Simulation summary

orthorhombic SrMnCl₅ (space group Pmmm)
functional: r2SCAN+U
largest atomic moment: 3.73 μB
magnetisation: 0.00 T
lead of parallel spins over the best other order: -35 meV per magnetic atom

monoclinic Mn₄FeSb₅ (space group C2/m)
functional: r²SCAN
largest atomic moment: 3.84 μB
magnetisation: 0.95 T
size of the spin polarisation at Fermi level: 16 %
lead of parallel spins over the best other order: 30 meV per magnetic atom

rhombohedral PdTiF₆ (space group R-3)
functional: HSE06
largest atomic moment: 1.51 μB
magnetisation: 0.00 T
lead of parallel spins over the best other order: -7 meV per magnetic atom

TiMn2Pd3Sb3 (space group Imm2)
functional: r2SCAN+rVV10
largest atomic moment: 4.24 μB
magnetisation: 0.59 T
size of the spin polarisation at Fermi level: 91 %
lead of parallel spins over the best other order: 41 meV per magnetic atom

monoclinic MnOsN₂ (space group Pc)
functional: r²SCAN
largest atomic moment: 2.94 μB
magnetisation: 0.00 T
size of the spin polarisation at Fermi level: 0.0 %
lead of parallel spins over the best other order: -11 meV per magnetic atom

tetragonal Cs₂MoF₆ (space group I4/mmm)
functional: r2SCAN+U
largest atomic moment: 1.09 μB
magnetisation: 0.12 T
lead of parallel spins over the best other order: 0.0 meV per magnetic atom

triclinic CuBrCl₅ (space group P-1)
functional: r2SCAN+rVV10
remark: the magnetic order is undecided
largest atomic moment: 0.56 μB
magnetisation: 0.06 T
lead of parallel spins over the best other order: 0.0 meV per magnetic atom

triclinic LiMnFe₂O₄ (space group P-1)
functional: r2SCAN+U
largest atomic moment: 4.16 μB
magnetisation: 0.60 T
lead of parallel spins over the best other order: -87 meV per magnetic atom